DFT results

With r²SCAN, we obtain for C15 ZrCo2 (space group Fd-3m) a shear modulus G of 76 GPa and a Young's modulus of elasticity of 199 GPa.
With r²SCAN, we obtain for a (1 3 0)-oriented surface of Ta3SiN (space group No. 63) a γ_surf of 1.57 J m-2.